Calculated properties

| Compound | Symmetry | Case | Functional | Remark | Result |
|---|---|---|---|---|---|
| Hf(OMe)4 adsorbed on α-cristobalite SiO2(101) with 2.4 OSiMe3 and 2.4 OH per nm² | - | molecularly adsorbed at 0.61 per nm² | ωB97M-V//r2SCAN+rVV10 | not checked against measurements; one of several forms of this termination; counts from the monomer, though the vapour can be largely dimers | E_ads (negative for stable adsorption) -0.97 eV |
| a-InGaZnO₄ (low density, 5.53 g/cc) | - | O atom (bonded to 3 In and 1 Zn; 3.80 Å from the defect) at interstitial H (charge +1; as a hydroxyl; nearest metals In at 2.6 Å, In at 2.6 Å, Zn at 2.8 Å, Ga at 3.0 Å and Ga at 3.0 Å) | DFT (r2SCAN) | not checked against measurements; a learned potential made the glass; without the cell's charged background, about 0.2 eV higher per unit of positive charge; with the core hole its sign may differ | initial-state O 1s core-level binding energy shift relative to the O average in the defect-free film -0.01 eV; O 1s binding energy shift without final-state effects, relative to the same atom in the absence of the defect 0.19 eV |
| an intermediate of the gas-phase ligand exchange AlCl3 + BH3 → AlHCl2 + BH2Cl | - | singlet, with both the old and the new bonds | PW6B95-D3(BJ)//ωB97X-D3(BJ) | not checked against measurements | relative enthalpy at 298 K (vs. separated reactants) -87.5 kJ/mol |
| HfCl₄ adsorbed on Ru(0001) precovered with 1 ML H in fcc hollows | - | molecularly adsorbed at 0.99 per nm² | RPA@PBEsol//r2SCAN+rVV10 | not checked against measurements | E_ads (negative for stable adsorption) -0.42 eV |
| the reaction NbCl5(g) + 13/4 SiH3N(CH3)2(g) → NbSi2(s) + 5/4 SiCl4(g) + 13/4 CH3NCH2(g) + 13/2 H2(g) | - | - | ωB97M-V with measured sublimation enthalpies and rev-vdW-DF2's formation energy of the solid | this method missed its lab check | reaction enthalpy at 298 K 0.83 eV |
| InP | - | Sn-for-In substitution (Sn(In)) | DD-RSH-CAM + a hydrogenic model with r2SCAN's band mass | this method missed its lab check | (+/0) CTL above the VBM 1.45 eV; (+/0) CTL below the CBM 0.00 eV |
| gaseous HfCl3(NiPr2) | - | name: trichloro(diisopropylamido)hafnium | ωB97M-V//ωB97X-D3(BJ) | not checked against measurements | IE_v 8.74 eV; IP_ad 8.23 eV; EA_ad 0.61 eV; vertical detachment energy of the anion 1.58 eV |
| Si | - | complex formed by interstitial Cu and a substitutional C dopant (Cuᵢ–C(Si)), overall spin moment 1 μB when the defect charge is 0, 0 μB when it is -1, metastable arrangement when it is 0 | HSE06 + one-dimensional multiphonon theory | one charge is never the lowest (negative U); the pair isn't bound at some charges; one vibration describes it poorly; such values missed their lab check badly, and real capture can be far faster | direct multiphonon electron capture cross-section at room temperature, charge state 0 5.8e-14 cm²; direct multiphonon electron capture cross-section at 150 K, charge state 0 9.2e-14 cm²; direct multiphonon electron capture cross-section at 450 K, charge state 0 4.1e-14 cm²; C_n (300 K, direct multiphonon capture, defect charge q = 0 before capture) 1.2e-06 cm³/s; activation energy of the electron capture cross-section near 300 K, charge state 0 -0.02 eV |
| bare Si0.5Ge0.5(100), with buckled dimers (p(2×2)) | - | Cl atom (bonded to Si of the surface) of reacted MoO2Cl2 (split into ClMoO2 (on Ge and Si) and Cl (on Si)), coverage 0.82 per nm² | HSE06 ΔSCF on r2SCAN+rVV10 geometries | not checked against measurements; one random arrangement of the alloy; other products may be lower | ΔBE(Cl 2p3/2) vs. Cl bonded to Mo in MoO₂Cl₂(g) -3.09 eV |
| o-HfO₂ | Pca2₁, orthorhombic | complex formed by a N-for-O substitution and a F-for-O substitution (N(O)–F(O)), ground-state structure at each charge state q | DD-r2SCAN | not checked against measurements | lowest eigenvalue of the elastic dipole tensor in charge state 0 (positive for lattice expansion) -1.4 eV; intermediate eigenvalue of the elastic dipole tensor in charge state 0 (positive for lattice expansion) 5.4 eV; highest principal component of the elastic dipole tensor, P_max (charge state 0, positive for expansion of the host) 6.4 eV |
| clean Mo(110) surface | - | reaction PhPO3H2 → C6H6O3P* + H* (by O-H scission; PhPO3H2 = phenylphosphonic acid), cell footprint 1.12 nm², gas pressure set to 10 Pa | transition-state theory on rev-vdW-DF2//r2SCAN+rVV10 | this method missed its lab check on sticking probabilities | log10 of the site-normalised net rate (s⁻¹) at 150 °C, parallel reactions not considered 4.3; log10 of the site-normalised net rate (s⁻¹) at 250 °C, parallel reactions not considered 4.3; log10 of the site-normalised net rate (s⁻¹) at 350 °C, parallel reactions not considered 4.2; log10 of the site-normalised net rate (s⁻¹) at 450 °C, parallel reactions not considered 4.2 |
| amorphous-phase Si₃N₄ | - | reaction Si-N + H2 → Si-H + H-N of one molecule with one Si-N bond, post-reaction configuration for one typical 1.75 Å bond, original first shell of the attacked Si: 4 N, of the leaving N: 3 Si at 113° and 123° to the bond | r2SCAN+rVV10 | a learned potential made the glass; the attacked bond doesn't fully break | net atomic charge on the attacked Si (Bader) 3.05 e; QTAIM charge of the leaving N atom -2.04 e; q_Bader(attacking H of the molecule) -0.72 e; partial charge (Bader) on the transferred H 0.46 e |
| clean C54-TiSi₂(001) surface | - | MoCl5 adsorbed on a full inhibitor layer of aniline (bound by aniline → C6H6N* + H*; 4.5 per nm²), less one molecule per cell,, slab cell with a surface area of 1.57 nm² | optB88-vdW//r2SCAN+rVV10 | not checked against measurements; the slab has a lower form | E_ads of the molecule (negative = bound) -2.32 eV |
| cleavage of the AlF₂(CO)–F bond in gas-phase AlF₃(CO) | - | - | B2GP-PLYP-D3(BJ)//ωB97X-D3(BJ) | not checked against measurements | bond dissociation energy D_0 6.87 eV |
| the reaction Ni(acac)2* → Ni(CH3C(O)CHC(CH2)O)(acac)* + H* on Si-terminated NiSi2(111) | - | acac: acetylacetonate | harmonic transition-state theory on r2SCAN+rVV10//rev-vdW-DF2 | the same calculation in rev-vdW-DF2 missed its lab check on barriers; a lower path, on which other bonds change too, may exist; the barrier may be too low, as DFT didn't follow the whole path | log10 of the forward rate coefficient in s⁻¹ at 200 °C -2.2; log10 of the forward rate coefficient in s⁻¹ at 300 °C 0.0; log10 of the forward rate coefficient in s⁻¹ at 400 °C 1.5; log10 of the site-normalized backward rate constant in s⁻¹ at unit coverages, 300 °C -6.3; log10 of the reactive uptake coefficient per gas-surface collision at T = 300 °C 0.0 |
| clean W(110) surface | - | (tert-butylimido)tris(dimethylamido)tantalum adsorbed on a full inhibitor layer of aniline (bound by aniline → C6H6N* + ½ H2; 2.0 per nm²), slab cell with a surface area of 1.48 nm² | r2SCAN+rVV10 | - | closest H···W contact, H of the molecule to W of the surface 2.59 Å; Δz of the precursor's Ta from the undisturbed layer's top heavy atom, positive above it 3.5 Å; net Bader charge of the adsorbed molecule -0.04 e |
| aqueous cleavage of the Si-O bond of Si(OSiH3)2(SiH3)-OSiH3 (a cluster model of silicon's native oxide) by acid hydrolysis with H3O⁺ | - | 3 extra explicit H2O, [etchant] = 1 M, associative pathway | r2SCAN-D4/SMD//B3LYP-D4 | this method missed its lab check; in ωB97M-V/SMD it lies below a neighboring minimum, so is no barrier from that side; probably too high, as the hydronium must stay beside the bond | Gibbs energy of activation for TS1 measured from the separated reactants (Si-O formation and H transfer, 25 °C) 91.8 kJ/mol |
| zinc-blende GaAs | F-43m | P on Ga's site, charge +1, spin 1/2, about C3v symmetry, nucleus: Ga with 4 As at 2.44 to 2.49 Å, 2.49 Å from the atom with the most spin, mean of 3 alike | DD-PBE0 on HSE06 geometries | rough, as it's sensitive to the k-mesh; the isotropic part lacks core polarization | gallium-69 contact hyperfine constant -14.7 MHz; b(⁶⁹Ga) (axial hf term, A∥ = a + 2b) 0.40 MHz |
| amorphous InGaZnO_x (In/Ga/Zn molar ratio 1/1/2) | - | In atom (bonded to 5 O at 2.04 to 2.20 Å) (the lower in coupling of 2 such), pristine, quenched model 5 | DFT (r2SCAN) | such values missed their lab check, which had only other elements; a learned potential made the glass | ¹¹⁵In quadrupolar coupling constant C_Q -227 MHz; quadrupolar asymmetry 0.84 |
| SiF₂I₂* → SiF₂I* + I* on Co/Si-terminated CoSi(100) | - | - | rev-vdW-DF2 | - | stretched Si-I bond length in the TS geometry (bond breaking) 2.55 Å; imaginary frequency of the transition state (magnitude, rigid slab) 58 cm⁻¹; net QTAIM charge on the adsorbate in the transition state 0.00 e; change in forward activation energy on including zero-point energy -0.01 eV |
| CF₃* → CF₂* + F* on Ir(211) | - | - | harmonic transition-state theory on rev-vdW-DF2 | this method missed its lab check on barriers | log10 of the forward rate coefficient in s⁻¹ at 200 °C 12.1; log10 of the forward rate coefficient in s⁻¹ at 300 °C 12.2; log10 of the forward rate coefficient in s⁻¹ at 400 °C 12.3; log10 of the site-normalized backward rate constant in s⁻¹ at unit coverages, 300 °C 5.3 |